{"formula": "LiNbO3-type LiTaO3", "xc": "PBE", "remark": "doubtful", "hole conductivity effective mass (directional harmonic mean) [mₑ]": 1.921}
{"formula": "TaVMoO8", "sg": "P1", "case": "P1 atomic arrangement with 100% mixed pairs", "xc": "r2SCAN+rVV10", "hole conductivity effective mass (directional harmonic mean) [mₑ]": 2.008}
{"formula": "double perovskite Ba2CaTeO6", "case": "at 3 GPa", "xc": "PBE", "remark": "doubtful", "hole conductivity effective mass (directional harmonic mean) [mₑ]": 1.551}
{"formula": "InAl5P6", "sg": "Cm", "case": "-3% uniaxial strain along [010], other dimensions held", "xc": "PBE", "hole conductivity effective mass (directional harmonic mean) [mₑ]": 0.413}
{"formula": "In3GaSe4", "sg": "P3m1", "case": "(10-10) plane strained biaxially by +1%", "xc": "PBE+D3(BJ)", "remark": "doubtful: the gap is so narrow that the bands may be inverted", "hole conductivity effective mass (directional harmonic mean) [mₑ]": 0.114}
{"formula": "ScCu2InO4", "sg": "P-3m1", "case": "(0001) plane strained biaxially by -3%", "xc": "PBE", "remark": "doubtful", "hole conductivity effective mass (directional harmonic mean) [mₑ]": 1.313, "strain-induced change in total energy [meV atom⁻¹]": 16.54}
{"formula": "HgBr", "sg": "I4/mmm", "case": "-0.8% uniaxial strain along [100]", "xc": "r2SCAN", "remark": "doubtful", "hole conductivity effective mass (directional harmonic mean) [mₑ]": 0.716}
{"formula": "La3Si2N3O4", "sg": "Immm", "case": "(001) plane strained biaxially by +2.25%", "xc": "vdW-DF-cx", "hole conductivity effective mass (directional harmonic mean) [mₑ]": 1.906, "strain-induced change in total energy [meV atom⁻¹]": 9.451, "average in-plane normal stress (+ tensile, − compressive) [GPa]": 5.278}
{"formula": "PbTeO3", "sg": "P21/m", "case": "+1% strain applied along the [010] axis", "xc": "r2SCAN", "hole conductivity effective mass (directional harmonic mean) [mₑ]": 2.207, "strain-induced change in total energy [meV atom⁻¹]": 0.249, "uniaxial stress (+ tensile, − compressive) [GPa]": 0.676}
{"formula": "rutile-type VF2", "xc": "WC", "hole conductivity effective mass (directional harmonic mean) [mₑ]": 3.067, "highest spin moment of any atom [Bohr magnetons]": 2.208}
{"formula": "HfSn3S7Se", "sg": "P3m1", "xc": "PBE+D3(BJ)", "hole conductivity effective mass (directional harmonic mean) [mₑ]": 0.518}
{"formula": "Pb3ZrTi2O9", "sg": "P4/mmm", "xc": "PBEsol", "hole conductivity effective mass (directional harmonic mean) [mₑ]": 0.419}
{"formula": "CsKAgScCl6", "sg": "F-43m", "xc": "r2SCAN", "hole conductivity effective mass (directional harmonic mean) [mₑ]": 0.941}
{"formula": "HfGeO4", "sg": "I41/a", "case": "+4.5% [100]/[001] shear strain", "xc": "optB88-vdW", "remark": "doubtful", "hole conductivity effective mass (directional harmonic mean) [mₑ]": 1.412}
{"formula": "Sc3AlO6", "sg": "R3", "xc": "LDA", "remark": "doubtful", "hole conductivity effective mass (directional harmonic mean) [mₑ]": 1.287}
{"formula": "Pb2ZrHfO6", "sg": "R3m", "xc": "GLLB-SC", "hole conductivity effective mass (directional harmonic mean) [mₑ]": 0.972}
{"formula": "BiAl3O6", "sg": "R3", "xc": "PBE", "hole conductivity effective mass (directional harmonic mean) [mₑ]": 1.894}
{"formula": "Sc4HfZrO10", "sg": "Amm2", "case": "(001) plane strained biaxially by -1.5%", "xc": "PBE", "remark": "doubtful", "hole conductivity effective mass (directional harmonic mean) [mₑ]": 1.608}
{"formula": "HfSnCl8", "sg": "P2", "case": "-1.5% strain applied along the [100] axis", "xc": "PBE+D3(BJ)", "remark": "doubtful", "hole conductivity effective mass (directional harmonic mean) [mₑ]": 2.518}
{"formula": "CdSnO2", "sg": "P4mm", "case": "lattice fixed to that of MgSnO2", "xc": "PBE+D3(BJ)", "hole conductivity effective mass (directional harmonic mean) [mₑ]": 1.148}
{"formula": "AlB2N3", "sg": "C2/m", "xc": "rVV10", "remark": "doubtful", "hole conductivity effective mass (directional harmonic mean) [mₑ]": 1.137}
{"formula": "ZnSiN2", "sg": "R3m", "xc": "PBEsol", "hole conductivity effective mass (directional harmonic mean) [mₑ]": 0.560, "Voigt–Reuss–Hill shear modulus [GPa]": 93.57, "E_VRH [GPa]": 240.3, "elastic tensor component C11 [GPa]": 335.7, "elastic tensor component C12 [GPa]": 122.5}
{"formula": "NaBiO2", "sg": "R-3m", "xc": "r2SCAN", "hole conductivity effective mass (directional harmonic mean) [mₑ]": 2.541}
{"formula": "LiCaP", "sg": "P-62m", "case": "(0001)-plane biaxial strain: +2%, cell clamped out of plane", "xc": "LDA", "hole conductivity effective mass (directional harmonic mean) [mₑ]": 0.313}